beta-Si3N4 (P63/m), interstitial C, net spin 0 μB at charge +2 and 1 μB at charge +1 | HISS + one-dimensional multiphonon theory with HSE06 coupling (remark: such values missed their lab check badly, and real capture can be far faster) | hole trapping cross-section at 300 K, direct multiphonon mechanism, trap charge +1 before capture: 8.3e-19 cm²
Si, Ga-Pt pair (Ga_Si–Pt_Si), overall spin moment 1 μB when the defect charge is 0, 0 μB when it is -1 | r2SCAN + one-dimensional multiphonon theory with HSE06 coupling (remark: the spin is unsure; from an extrapolated curve; other routes probably dominate; such values missed their lab check badly, and real capture can be far faster) | hole trapping cross-section at 300 K, direct multiphonon mechanism, trap charge -1 before capture: 4.2e-19 cm²
baddeleyite-type HfO2, substitutional Li impurity at the Hf site (Li_Hf), overall spin moment 2 μB when the defect charge is +1, 1 μB when it is 0 | DD-r2SCAN + one-dimensional multiphonon theory with HSE06 coupling (remark: the same atoms are lower as another defect; the host also self-traps holes; from an extrapolated curve; near or past the s-wave limit, so it only shows fast capture; such values missed their lab check badly, and real capture can be far faster) | hole trapping cross-section at 300 K, direct multiphonon mechanism, trap charge 0 before capture: 1.8e-14 cm²
InGaZnO4 (P2/m), vacancy-vacancy pair (Vac_In–Vac_O), ordered cation sublattice, sites In(6 O, d̄ = 2.19 Å) and O(3 In + 1 Zn, d̄ = 2.12 Å), M = 2 μB at q = +1 and 1 μB at q = 0 | HISS + one-dimensional multiphonon theory with HSE06 coupling (remark: one charge is never the lowest (negative U); such values missed their lab check badly, and real capture can be far faster) | hole trapping cross-section at 300 K, direct multiphonon mechanism, trap charge 0 before capture: 8.6e-16 cm²
baddeleyite (ZrO2), substitutional Rh impurity at the Zr site (Rh_Zr), overall spin moment 2 μB when the defect charge is +1, 1 μB when it is 0 | DD-r2SCAN + one-dimensional multiphonon theory with HSE06 coupling (remark: the host also self-traps holes; such values missed their lab check badly, and real capture can be far faster) | hole trapping cross-section at 300 K, direct multiphonon mechanism, trap charge 0 before capture: 1.6e-16 cm²
4H-SiC (P6_3mc), interstitial Co (Co_i), total magnetic moment 2 μB for q = +1 and 1 μB for q = 0, metastable configuration at q = +1 | HISS + one-dimensional multiphonon theory with HSE06 coupling (remark: one charge is never the lowest (negative U); from an extrapolated curve; other routes probably dominate; such values missed their lab check badly, and real capture can be far faster) | hole trapping cross-section at 300 K, direct multiphonon mechanism, trap charge 0 before capture: 3.1e-22 cm²
corundum (Al2O3), substitutional Fe impurity at the Al site (Fe_Al), overall spin moment 4 μB when the defect charge is -1, 3 μB when it is -2 | r2SCAN + one-dimensional multiphonon theory with HSE06 coupling (remark: other routes probably dominate; depends on where the coupling is taken; such values missed their lab check badly, and real capture can be far faster) | direct nonradiative multiphonon electron capture cross section at T = 300 K, initial charge state -1: 6.5e-20 cm²
zinc-blende SiGe (F-43m), native Si interstitial (Si_i), ordered compound, not a random alloy, M_tot(q = +1) = 1 μB, M_tot(q = 0) = 0 μB | HSE06 + one-dimensional multiphonon theory (remark: one charge is never the lowest (negative U); one vibration describes it poorly; such values missed their lab check badly, and real capture can be far faster) | hole trapping cross-section at 300 K, direct multiphonon mechanism, trap charge 0 before capture: 3.5e-15 cm² | hole trapping cross-section at 150 K, direct multiphonon mechanism, trap charge 0 before capture: 1.3e-15 cm² | hole trapping cross-section at 450 K, direct multiphonon mechanism, trap charge 0 before capture: 4.2e-15 cm² | hole capture coefficient Cp at 300 K by direct multiphonon capture, initial charge state 0: 6e-08 cm³/s | activation energy of the hole capture cross section near 300 K for charge state 0: 0.02 eV
wurtzite GaN (P63mc), interstitial Mo, net spin 2 μB at charge +4 and 3 μB at charge +3, in a metastable form at charge +4 | r2SCAN + one-dimensional multiphonon theory with HSE06 coupling (remark: one charge would lose its carrier to a band; from an extrapolated curve; other routes probably dominate; such values missed their lab check badly, and real capture can be far faster) | direct nonradiative multiphonon electron capture cross section at T = 300 K, initial charge state +4: 3.9e-22 cm²
alpha-quartz SiO2 (P3221), F on O's site, net spin 1 μB at charge 0 and 0 μB at charge -1, in a metastable form at charge 0 | DD-r2SCAN + one-dimensional multiphonon theory with HSE06 coupling (remark: one charge is never the lowest (negative U); it has rearranged away from the named sites; one vibration describes it poorly; near or past the s-wave limit, so it only shows fast capture; such values missed their lab check badly, and real capture can be far faster) | direct nonradiative multiphonon electron capture cross section at T = 300 K, initial charge state 0: 7.7e-15 cm²
GaP, substitutional O impurity at the P site (O_P), overall spin moment 0 μB when the defect charge is +1, 1 μB when it is 0 | DD-r2SCAN + one-dimensional multiphonon theory with HSE06 coupling (remark: this level is far from its measurements; other routes probably dominate; such values missed their lab check badly, and real capture can be far faster) | hole trapping cross-section at 300 K, direct multiphonon mechanism, trap charge 0 before capture: 4.2e-22 cm²
HfZrO4 (Pc), substitutional Pt impurity at the Hf site (Pt_Hf), total magnetic moment 0 μB for q = -2 and 1 μB for q = -3, metastable configuration at q = -2 | DD-r2SCAN + one-dimensional multiphonon theory with HSE06 coupling (remark: it has rearranged away from the named sites; one charge is never the lowest (negative U); from an extrapolated curve; other routes probably dominate; such values missed their lab check badly, and real capture can be far faster) | direct nonradiative multiphonon electron capture cross section at T = 300 K, initial charge state -2: 1.8e-19 cm²
HfSiO4 (I41/amd), P on Si's site, net spin 1 μB at charge 0 and 0 μB at charge -1 | HSE06 + one-dimensional multiphonon theory (remark: one charge is never the lowest (negative U); it has rearranged away from the named sites; one vibration describes it poorly; near or past the s-wave limit, so it only shows fast capture; such values missed their lab check badly, and real capture can be far faster) | direct nonradiative multiphonon electron capture cross section at T = 300 K, initial charge state 0: 5.6e-13 cm² | direct nonradiative multiphonon electron capture cross section at T = 150 K, initial charge state 0: 8e-13 cm² | direct nonradiative multiphonon electron capture cross section at T = 450 K, initial charge state 0: 4.6e-13 cm² | electron capture coefficient Cn at 300 K by direct multiphonon capture, initial charge state 0: 2.6e-06 cm³/s | local Arrhenius activation energy of the electron-capture cross-section σn at about 300 K, trap charge 0 before capture: -0.01 eV